DFT results

formula & case & functional & remark & result \\
\hline
the aqueous cleavage of the Si-O bond of Si(OH)2F-OSiH3 (a cluster model of SiO2) by water (helped by H2PO4⁻) & 3 further explicit waters, etchant at 1 mol/L, associative path & ωB97M-V/SMD//B3LYP-D4 & this method missed its lab check; the change with temperature is unreliable & Gibbs free energy of activation ΔG‡ at 80 °C for the greatest climb from the reactants or any previously reached minimum 58.4 kJ/mol; log10(k$_{Eyring}$/s⁻¹) per bond at 80 °C with 1 mol/L etchant 4.2; Gibbs free energy of activation ΔG‡ at 160 °C for the greatest climb from the reactants or any previously reached minimum 74.9 kJ/mol; log10(k$_{Eyring}$/s⁻¹) per bond at 160 °C with 1 mol/L etchant 3.9 \\
H$_3$PO$_4$-promoted Si–N hydrolysis of SiH$_2$(NH$_2$)-NHSiH$_3$ (H-rich nitride/polysilazane cluster model) in water & 1 M etchant, 3 more waters treated explicitly, associative channel & ωB97M-V/SMD//B3LYP-D4 & this method missed its lab check; the change with temperature is unreliable; probably overstates the barrier, as another protonated group would leave first; ωB97M-V's Si-N barriers are far below those from measured etch rates & Gibbs free energy of activation ΔG‡ at 80 °C for the greatest climb from the reactants or any previously reached minimum 35.3 kJ/mol; log10(k$_{Eyring}$/s⁻¹) per bond at 80 °C with 1 mol/L etchant 7.6; Gibbs free energy of activation ΔG‡ at 160 °C for the greatest climb from the reactants or any previously reached minimum 36.7 kJ/mol; log10(k$_{Eyring}$/s⁻¹) per bond at 160 °C with 1 mol/L etchant 8.5 \\
aqueous cleavage of the Si-C bond of Si(OH)3-CH2Cl (a cluster model of a low-k film, as made or after a plasma) by acid hydrolysis with H3O⁺ & direct reaction in 1 M etchant without forming an adduct, 3 extra explicit solvent waters & ωB97M-V/SMD//B3LYP-D4 & this method missed its lab check; the change with temperature is unreliable; probably too high, as the hydronium must stay beside the bond & Gibbs free energy of activation ΔG‡ at 80 °C for the greatest climb from the reactants or any previously reached minimum 207.6 kJ/mol; log10(k$_{Eyring}$/s⁻¹) per bond at 80 °C with 1 mol/L etchant -17.8; Gibbs free energy of activation ΔG‡ at 160 °C for the greatest climb from the reactants or any previously reached minimum 224.5 kJ/mol; log10(k$_{Eyring}$/s⁻¹) per bond at 160 °C with 1 mol/L etchant -14.1 \\
rupture of the silicon–chlorine bond in Si(OSiH$_3$)$_2$(OH)-Cl (a molecular model of SiO$_2$ with residual chlorine) by the OH⁻ ion in aqueous medium & direct reaction in 1 M etchant without forming an adduct, 3 extra explicit solvent waters & ωB97M-V/SMD//B3LYP-D4 & this method missed its lab check; the change with temperature is unreliable & Gibbs free energy of activation ΔG‡ at 80 °C for the greatest climb from the reactants or any previously reached minimum 47.5 kJ/mol; log10(k$_{Eyring}$/s⁻¹) per bond at 80 °C with 1 mol/L etchant 5.8 \\
Ga(OH)$_2$(H$_2$O)-NHGa(OH)$_2$(H$_2$O) + HF$_2$⁻ + NH$_4$⁺ reaction (aqueous, Ga-N cleavage, GaN cluster model) & via initial addition of the incoming ligand to the metal, 1 M etchant as a preformed complex, 3 added explicit waters & ωB97M-V/SMD//B3LYP-D4 & this method missed its lab check; the change with temperature is unreliable; the metal has fewer neighbors than in many solids, so may react far more easily than its film; the metal may hold too few waters; ωB97M-V's barriers on metals are below measured ones; forms with a further bridge, which can be much lower, were left out & ΔG‡(80 °C, largest rise from reactants or any earlier minimum, incl. off-path) 68.3 kJ/mol; base-10 logarithm of the per-bond Eyring rate in s⁻¹ at 80 °C and a pre-associated etchant concentration of 1 mol L⁻¹ 2.8 \\
the aqueous cleavage of the Si-N bond of Si(NH2)3-NHSiF3 (a cluster model of silicon nitride) by OH⁻ & 3 further explicit waters, etchant at 1 mol/L, associative path & ωB97M-V/SMD//B3LYP-D4 & this method missed its lab check; the change with temperature is unreliable; ωB97M-V's Si-N barriers are far below those from measured etch rates & Gibbs free energy of activation ΔG‡ at 80 °C for the greatest climb from the reactants or any previously reached minimum 80.5 kJ/mol; log10(k$_{Eyring}$/s⁻¹) per bond at 80 °C with 1 mol/L etchant 1.0 \\
OH⁻-induced splitting of Ga(OH)$_2$(H$_2$O)-PH$_2$ (GaP model cluster) at its Ga–P bond under aqueous conditions & no further explicit waters, etchant at 1 mol/L, hydrolysis & ωB97M-V/SMD//B3LYP-D4 & this method missed its lab check; the change with temperature is unreliable; the metal has fewer neighbors than in many solids, so may react far more easily than its film; the metal may hold too few waters; with so few waters the separated reactants lie too high, so the etchant seems too reactive; ωB97M-V's barriers on metals are below measured ones & Gibbs free energy of activation ΔG‡ at 80 °C for the greatest climb from the reactants or any previously reached minimum 94.6 kJ/mol; log10(k$_{Eyring}$/s⁻¹) per bond at 80 °C with 1 mol/L etchant -1.1 \\
Si–Si bond rupture on H₂O attack in aqueous medium (silicon represented by the cluster Si(OH)$_3$–SiH$_3$) & 1 further explicit water, in pure water, associative path & ωB97M-V/SMD//B3LYP-D4 & this method missed its lab check; the change with temperature is unreliable & Gibbs free energy of activation ΔG‡ at 80 °C for the greatest climb from the reactants or any previously reached minimum 119.9 kJ/mol; log10 of the per-bond transition state theory rate in s⁻¹ at 80 °C in pure H2O -4.9; Gibbs free energy of activation ΔG‡ at 160 °C for the greatest climb from the reactants or any previously reached minimum 130.7 kJ/mol; log10 of the per-bond transition state theory rate in s⁻¹ at 160 °C in pure H2O -2.8 \\
the aqueous cleavage of the Si-H bond of SiH(SiH3)2-H (a cluster model of silicon) by OH⁻ & 4 further explicit waters, etchant at 1 mol/L, associative path & ωB97M-V/SMD//B3LYP-D4 & this method missed its lab check; the change with temperature is unreliable & Gibbs free energy of activation ΔG‡ at 80 °C for the greatest climb from the reactants or any previously reached minimum 79.4 kJ/mol; log10(k$_{Eyring}$/s⁻¹) per bond at 80 °C with 1 mol/L etchant 1.1 \\
the aqueous cleavage of the Si-O bond of Si(CH3)(OH)2-OSiH3 (a cluster model of a low-k organosilicate) by two HF & 3 further explicit waters, etchant at 1 mol/L, its parts already together, associative path & ωB97M-V/SMD//B3LYP-D4 & this method missed its lab check; the change with temperature is unreliable & Gibbs free energy of activation ΔG‡ at 80 °C for the greatest climb from the reactants or any previously reached minimum 78.4 kJ/mol; base-10 logarithm of the per-bond Eyring rate in s⁻¹ at 80 °C and a pre-associated etchant concentration of 1 mol L⁻¹ 1.3 \\
hydrolysis of the In–P bond in the InP cluster model In(OH)$_2$(H$_2$O)-PH$_2$ by H2O in aqueous solution & no further explicit waters, etchant at 1 mol/L, hydrolysis & ωB97M-V/SMD//B3LYP-D4 & this method missed its lab check; the change with temperature is unreliable; a lower path may exist; the metal has fewer neighbors than in many solids, so may react far more easily than its film; the metal may hold too few waters; ωB97M-V's barriers on metals are below measured ones & Gibbs free energy of activation ΔG‡ at 80 °C for the greatest climb from the reactants or any previously reached minimum 138.5 kJ/mol; log10 of the per-bond transition state theory rate in s⁻¹ at 80 °C in pure H2O -7.6; Gibbs free energy of activation ΔG‡ at 160 °C for the greatest climb from the reactants or any previously reached minimum 146.1 kJ/mol; log10 of the per-bond transition state theory rate in s⁻¹ at 160 °C in pure H2O -4.7 \\
acid hydrolysis of the Si–O bond in the low-k organosilicate cluster model Si(OSiH$_3$)$_2$(CH$_3$)-OSiH$_3$ by aqueous H$_3$O⁺ & 1 M etchant, 3 more waters treated explicitly, associative channel & ωB97M-V/SMD//B3LYP-D4 & this method missed its lab check; the change with temperature is unreliable; probably too high, as the hydronium must stay beside the bond & Gibbs free energy of activation ΔG‡ at 80 °C for the greatest climb from the reactants or any previously reached minimum 107.5 kJ/mol; log10(k$_{Eyring}$/s⁻¹) per bond at 80 °C with 1 mol/L etchant -3.0; Gibbs free energy of activation ΔG‡ at 160 °C for the greatest climb from the reactants or any previously reached minimum 123.7 kJ/mol; log10(k$_{Eyring}$/s⁻¹) per bond at 160 °C with 1 mol/L etchant -2.0 \\
the aqueous cleavage of the Hf-O bond of Hf(OH)3-OHf(OH)3 (a cluster model of HfO2) by HF2⁻ & no further explicit waters, etchant at 1 mol/L, a path on which the metal first binds the new group & ωB97M-V/SMD//B3LYP-D4 & this method missed its lab check; the change with temperature is unreliable; the metal has fewer neighbors than in many solids, so may react far more easily than its film; the metal may hold too few waters; with so few waters the separated reactants lie too high, so the etchant seems too reactive; ωB97M-V's barriers on metals are below measured ones; forms with a further bridge, which can be much lower, were left out & Gibbs free energy of activation ΔG‡ at 80 °C for the greatest climb from the reactants or any previously reached minimum 67.7 kJ/mol; log10(k$_{Eyring}$/s⁻¹) per bond at 80 °C with 1 mol/L etchant 2.9 \\
the aqueous cleavage of the Si-N bond of Si(NH2)2F-N(SiH3)2 (a cluster model of silicon nitride) by acid hydrolysis with H3O⁺ & 3 further explicit waters, etchant at 1 mol/L, associative path & ωB97M-V/SMD//B3LYP-D4 & this method missed its lab check; the change with temperature is unreliable; probably overstates the barrier, as another protonated group would leave first; ωB97M-V's Si-N barriers are far below those from measured etch rates & Gibbs free energy of activation ΔG‡ at 80 °C for the greatest climb from the reactants or any previously reached minimum 49.4 kJ/mol; log10(k$_{Eyring}$/s⁻¹) per bond at 80 °C with 1 mol/L etchant 5.6; Gibbs free energy of activation ΔG‡ at 160 °C for the greatest climb from the reactants or any previously reached minimum 54.3 kJ/mol; log10(k$_{Eyring}$/s⁻¹) per bond at 160 °C with 1 mol/L etchant 6.4 \\
Si-O bond scission in Si(CH$_3$)$_3$-OSiH$_3$ (low-k SiCOH cluster model) by aqueous OH⁻ in the presence of N(CH$_3$)$_4$⁺ & microsolvated by 3 additional H2O, c(preassociated etchant) = 1 mol/L, associative path & ωB97M-V/SMD//B3LYP-D4 & this method missed its lab check; the change with temperature is unreliable & Gibbs free energy of activation ΔG‡ at 80 °C for the greatest climb from the reactants or any previously reached minimum 79.2 kJ/mol; base-10 logarithm of the per-bond Eyring rate in s⁻¹ at 80 °C and a pre-associated etchant concentration of 1 mol L⁻¹ 1.2 \\
the aqueous cleavage of the Si-O bond of Si(OSiH3)2(OH)-OSiH3 (a cluster model of SiO2) by HF with H3O⁺ & 3 further explicit waters, etchant at 1 mol/L, its parts already together, associative path & ωB97M-V/SMD//B3LYP-D4 & this method missed its lab check; the change with temperature is unreliable & Gibbs free energy of activation ΔG‡ at 80 °C for the greatest climb from the reactants or any previously reached minimum 80.6 kJ/mol; base-10 logarithm of the per-bond Eyring rate in s⁻¹ at 80 °C and a pre-associated etchant concentration of 1 mol L⁻¹ 0.9 \\